Computed values

According to r²SCAN+rVV10, Nb substitution at Mo paired with a neighbouring H adatom, free-standing 2D 2H-MoS₂ (remark: the same atoms are lower as another defect; a lower bound, as the guest's own compounds aren't counted; not checked against measurements) has a formation energy when neutral (Mo-rich, with Nb from bcc Nb and H from H2 gas) of -0.30 eV and a formation energy when neutral (S-rich, with Nb from bcc Nb and H from H2 gas) of -3.08 eV.
At the DFT-HSE06 level, Ti substitution at W paired with a neighbouring H adatom, free-standing 2D 2H-WS₂ (remark: the same atoms are lower as another defect; a lower bound, as the guest's own compounds aren't counted; not checked against measurements) shows a formation energy when neutral (W-rich, with Ti from hcp Ti and H from H2 gas) of -0.04 eV and a formation energy when neutral (S-rich, with Ti from hcp Ti and H from H2 gas) of -2.78 eV.